beta-Si$_3$N$_4$, substitutional Na on the Si site (NaSi), defect charge -3, conc. 1E20 cm-3, w/o free-carrier scattering, directional avg. by r2SCAN + T-matrix and Boltzmann transport (remark: this method missed its lab check on dopants that give free carriers; the defect's scattering is probably a little low; this method makes the pure crystal's conductivity far too high; a defect's relative effect may be much too large) -> κ$_L$ reduction at 300 K 68 %
isolated Zn atom on a suspended pristine 1T-HfS$_2$ monolayer by HSE06+rVV10 on r2SCAN+rVV10 geometries (remark: the same calculation in r2SCAN+rVV10 missed its lab check) -> E$_{ads}$ at the most favorable site, referenced to the isolated atom, positive for binding 0.19 eV
individual Al adatom on Cu(111) at +1.5% (tensile) in-plane biaxial strain by r2SCAN+rVV10 -> d$_{min}$(adatom–Cu) at the lowest-energy adsorption site 2.40 Å, Δz from the clean surface's topmost atom, at the most stable binding site 1.85 Å, net atomic charge from Bader analysis at the most stable site 0.87 e, adatom spin moment magnitude (Hirshfeld) at the preferred adsorption site 0.00 Bohr magnetons, E$_{hcp}$ − E$_{fcc}$ 0.020 eV
O-vacancy defect near the interface of an amorphous SiO$_2$ film on amorphous InGaZnO$_4$ (model #2), distance to interface 1 = 0.4 Å, in a-SiO$_2$, neighbors 2 × In, 1 × Si, E$_F$ − E$_{VBM}$(a-InGaZnO$_4$) = 0, μ from the O$_2$ molecule by HSE06 hybrid DFT (remark: one site in one model; includes a wider rearrangement of the stack; not checked against measurements) -> E^f (q = +2) 0.60 eV, E^f (q = +1) 2.31 eV, E^f (q = 0) 3.70 eV
aqueous equilibrium [ZnF3(H2O)2]⁻ + F⁻ ⇌ [ZnF4]²⁻ + 2 H2O by r2SCAN-D4/SMD//B3LYP-D4 with no outer waters (remark: the same calculation in ωB97M-V/SMD missed its lab check; the method's mean absolute error on like measurements is 8.8 log units) -> log10 of the stability constant at 25 °C 11.6
amorphous SiO2 with 4.1 OH per nm², reaction O-H* + Ru(acac)3 → O-Ru(acac)2* + Hacac (Ru(acac)3 = tris(acetylacetonato)ruthenium) at a full inhibitor layer of acetic acid (bound by AcOH + OH* → C2H3O2* + H2O; 3.4 per nm²), less one molecule per cell,, 1.45 nm² cell, gas at 10 Pa by transition-state theory on r2SCAN+rVV10 (remark: not checked against measurements; crowded by its periodic images; from a constrained structure, not a true saddle; one patch of a glass that a learned potential made; the slab has a lower form; the top may be a constrained point on the way into the layer; with estimated vibrations) -> Arrhenius activation energy of the reaction from the adsorbed state at 250 °C 1.74 eV, base-10 logarithm of the Arrhenius A factor for reaction from the adsorbed precursor state in s⁻¹ at 250 °C 10.5, log10 of the first-order rate constant for reaction of the adsorbed species, in s⁻¹, at 250 °C -6.3
cubic CeO$_2$, substitutional Ga on the Ce site (GaCe) by r2SCAN meta-GGA -> d$_{min}$(Ga–O), q = +3 1.90 Å, off-center distance of the Ga dopant, charge state +3 0.93 Å, d$_{min}$(Ga–O), q = +2 1.91 Å, off-center distance of the Ga dopant, charge state +2 0.81 Å, d$_{min}$(Ga–O), q = +1 1.94 Å, off-center distance of the Ga dopant, charge state +1 0.68 Å
polar Pca2₁ ZrO$_2$ containing Sr on 3.12% of cation sites together with compensating O-site vacancies on 1.56% of O sites, (111) layer under equibiaxial strain of -1%, one Zr$_{31}$SrO$_{63}$ special quasi-random cell, domain-wall-free switching through Pbcm with oxygen displaced across the cation layers by r2SCAN meta-GGA (remark: not checked against measurements) -> ferroelectric switching barrier 134.4 meV per formula unit, energy offset of the reversed-polarization state from the starting state, without dopant migration -0.4 meV per formula unit, spontaneous polarization P$_s$ (half the switched charge along c) 64.6 μC/cm2
Si(100)-(2×1), with one Cl on each dimer atom, reaction BCl3 → BCl2* + Cl* (opening one of the surface's Si-Si bonds), 1.18 nm² cell, gas at 10 Pa by transition-state theory on optB88-vdW//r2SCAN+rVV10 (remark: r2SCAN+rVV10 missed its lab check on sticking probabilities) -> Arrhenius activation energy of the reaction from the adsorbed state at 250 °C 2.75 eV, log10 of the first-order rate constant for reaction of the adsorbed species, in s⁻¹, at 250 °C -15.8, log10 of the back-reaction rate constant in s⁻¹ at 250 °C 2.9, log10 of the forward turnover frequency in s⁻¹ at 250 °C, neglecting the reverse reaction -24.6
amorphous indium-zinc oxide (5:1 In:Zn), O atom (bonded to 3 In; 2.24 Å from the defect) at an O vacancy holding two H (charge +2; as one H on metal and a hydroxyl; the missing O was bonded to 4 In and 1 Zn; nearest metals Zn at 2.0 Å, In at 2.3 Å, In at 2.6 Å, In at 2.7 Å and In at 2.8 Å) by HSE06 on r2SCAN geometries (remark: such values missed their lab check; a learned potential made the glass) -> oxygen-17 quadrupolar coupling C_Q 2.96 MHz
CdTe in No. 216, (111) cleavage, interlayer spacing 2.84 Å at the cut, Cd termination on one face and Te on the other by r2SCAN+rVV10 on r2SCAN geometries (remark: not checked against measurements; may depend on the slab's thickness) -> relaxed W$_{sep}$ (1×1 cell, total for the two surfaces) 1.586 J m-2, ideal work of separation W$_{sep}$ to create two unrelaxed surfaces 1.778 J m-2
the aqueous cleavage of the Si-N bond of Si(NHSiH3)2(NH2)-NH2 (a cluster model of silicon nitride) by water (helped by H3PO4), 3 further explicit waters, etchant at 1 mol/L, associative path by PBE0-D3(BJ)/SMD//B3LYP-D4 (remark: this method missed its lab check) -> G$_{rel}$ of the reactant complex (RC) at 25 °C, with the infinitely separated reactants set to zero -12.8 kJ mol⁻¹, G$_{rel}$ of the 1st TS (forming Si–O bond, 25 °C, zero at separated reactants) 11.9 kJ mol⁻¹, G$_{rel}$ of the 1st intermediate (adduct, T = 25 °C, referenced to separated reactants) -32.5 kJ mol⁻¹, relative Gibbs energy of TS2 (2 H transfers, 25 °C, separated reactants = 0) -23.6 kJ mol⁻¹, ΔG(separated reactants → adduct Int2) at 25 °C -54.7 kJ mol⁻¹, relative Gibbs energy of the third transition state (Si-O bond formation, 25 °C, separated reactants = 0) -13.1 kJ mol⁻¹
two-atom system of uncharged Be and O in free space, lowest electronic state found, head-on collision, vs. center-of-mass energy by scalar-relativistic CCSD(T) (remark: not checked against measurements) -> minimum approach distance at an energy of 1 eV 0.999 Å, minimum approach distance at an energy of 3 eV 0.960 Å, minimum approach distance at an energy of 10 eV 0.869 Å, minimum approach distance at an energy of 30 eV 0.730 Å, minimum approach distance at an energy of 100 eV 0.501 Å, minimum approach distance at an energy of 300 eV 0.3171 Å
missing oxygen atom in amorphous Ga-Zn oxide with an Ga-to-Zn atomic ratio of 1:5, sample #7 (150 atoms), Fermi level at the CBM, relative to ½O$_2$ by r2SCAN meta-GGA (remark: a learned potential made the glass; not checked against measurements; corrected for the glass's own relaxation) -> sum of the lowest formation energy and the long-range migration barrier, charge +2 3.51 eV
gas-phase reaction AlMe2(NEt2) → AlHMe2 + EtN=CHMe by ωB97M-V//PBE0-D3(BJ) (remark: not checked against measurements) -> reaction enthalpy at 298 K 165.5 kJ mol⁻¹, Gibbs free energy change of the reaction at 298 K and 1 bar 111 kJ mol⁻¹, Gibbs free energy change of the reaction at 500 K and 1 bar 72 kJ mol⁻¹, Gibbs free energy change of the reaction at 700 K and 1 bar 32 kJ mol⁻¹
reaction Si2H6* → 2 SiH3* on Si-terminated tetragonal MoSi2(112) precovered with 16.9 Si per nm², surface cell area 1.24 nm² by rev-vdW-DF2 (remark: the layer has a lower arrangement that the search missed; the surface itself rearranges; counts from the reactant's rearranged layer) -> Si–Si distance at the transition state (breaking bond) 2.68 Å, ν$_{imag}$ of the transition state (magnitude, slab frozen) 303 cm-1, net QTAIM charge on the adsorbate in the transition state 0.06 e, E$_{ZPE}$(TS) − E$_{ZPE}$(IS) -0.05 eV
surface reaction Rh(CH$_2$CHCH$_2$)$_2$(ads) + O(ads) → Rh(CH$_2$CHCH$_2$)(ads) + CH$_2$CH(CH$_2$)O(ads) on Rh(211) by optB88-vdW//rev-vdW-DF2 (remark: this method puts whole depositions too far uphill) -> ΔE of reaction with adsorbates at infinite separation 0.85 eV
gaseous GaCl(NH2)2⁺, doublet, cation of: diamidochlorogallium by ωB97X-D3(BJ) -> Ga partial atomic charge (Hirshfeld) 0.69 e, Cl partial atomic charge (Hirshfeld) -0.09 e, minimum Hirshfeld charge of any NH2 ligand -0.01 e, max. Hirshfeld charge per NH2 ligand 0.41 e, Hirshfeld atomic spin population of gallium 0.02, Hirshfeld atomic spin population of chlorine 0.00
interstitial F in a stack of amorphous SiO$_2$ between W(110) electrodes with 1.8 more O per nm², 1.6 Å from the outermost electrode layer at interface 1, areal density 8.8×10¹³ cm⁻² by HSE06 hybrid DFT (remark: one site in one model; only its sign was checked against measurements) -> change in electron barrier height, ΔΦ$_B$,n (positive = higher EWF) 0.07 eV
gas-phase dissociative ionization e⁻ + Ti(NEtMe)2 → Ti(NEtMe) + NEtMe⁺ (rearranged) + 2 e⁻ by r2SCAN-D4//ωB97X-D3(BJ) (remark: not checked against measurements; a ground state's spin is unsure) -> thermodynamic energy threshold E$_{thr}$ at 0 K 8.86 eV
one Mo-for-Si substitution 1.4 Å deep in NiSi$_2$(111) with Si termination by rev-vdW-DF2 -> vertical offset of Mo above the highest atoms of the clean substrate -1.43 Å, Mo offset from the lattice site 0.01 Å, shortest d(Mo–Ni) 2.40 Å, shortest d(Mo–Si) 2.61 Å, atoms-in-molecules (AIM) charge of molybdenum 0.54 e, maximum displacement of the host atoms 0.16 Å
B-substituted wurtzite AlN (12.5% cation-site substitution), zero stress, one Al$_{42}$B$_6$N$_{48}$ special quasirandom structure (SQS) by HSE06 hybrid DFT (remark: not checked against measurements) -> a-axis lattice parameter 3.039 Å, unit-cell edge c 4.870 Å
wurtzite InN in P63mc, F on N's site, with the pure elements as reservoirs by r2SCAN with HSE06 band edges (remark: an unsure finite-size correction; not checked against measurements) -> formation energy (E$_F$ = E$_g$/2) -4.70 eV, ground-state defect charge for E$_F$ − E$_V$ = E$_g$/2 2 e
zinc-blende AlAs, interstitial Si (Si$_{\mathrm{i}}$), in the q = +2 charge state by r2SCAN meta-GGA -> distance between Si and its 4 nearest Al neighbours 2.64 Å, force constant k of the Si–Al stretch (4 nearest Al atoms) 3.7 eV/Å², distance between Si and its 6 nearest As neighbours 2.84 Å, force constant k of the Si–As stretch (6 nearest As atoms) 0.6 eV/Å²